Computed values

Compound & Symmetry & Case & Method & Result \\
\hline
N5Sc4Y & #87 & - & r2SCAN & length of lattice vector a 7.258 Å; unit-cell parameter c 4.609 Å; density ρ 4.634 g/cm^3; mean nearest-neighbour (NN) spacing 2.230 Å; minimum interatomic distance 2.211 Å \\
C4Nb2SiTi & #156 & - & r2SCAN & length of lattice vector a 3.339 Å; unit-cell parameter c 10.72 Å \\
enargite AsCu3S4 & - & W-for-As substitution (WAs), 1 in every 4 substituted & r2SCAN & length of lattice vector a 7.422 Å; b 6.408 Å; unit-cell parameter c 6.150 Å; average bond length at the dopant site (4 nearest neighbors) 2.241 Å; change in cell volume per atom 1.017 % \\
Sc2NiAl4Ge2 & I4/mmm & - & r2SCAN & length of lattice vector a 4.028 Å; unit-cell parameter c 18.70 Å; density ρ 4.397 g/cm^3; mean nearest-neighbour (NN) spacing 2.542 Å; minimum interatomic distance 2.402 Å \\
SrAl4O7 & C2/c & Na substituting for Sr, 1 in 4 & HSE06 & length of lattice vector a 13.06 Å; b 9.099 Å; unit-cell parameter c 5.493 Å; average bond length at the dopant site (7 nearest neighbors) 2.667 Å; change in cell volume per atom -0.065 % \\
W3MoSeTe7 & P3m1 & As substituting for Te (site 3 of 7), 1 in 21 & r2SCAN+rVV10 & length of lattice vector a 3.504 Å; unit-cell parameter c 27.93 Å; average bond length at the dopant site (3 nearest neighbors) 2.516 Å; change in cell volume per atom -1.041 % \\
Al3AsSb2 & P63mc & - & HSE06 & length of lattice vector a 4.237 Å; unit-cell parameter c 20.95 Å; density ρ 4.073 g/cm^3; mean nearest-neighbour (NN) spacing 2.566 Å; minimum interatomic distance 2.479 Å \\
AuCuSn3 & #2 & - & PBEsol & length of lattice vector a 3.982 Å; b 7.163 Å; unit-cell parameter c 7.693 Å \\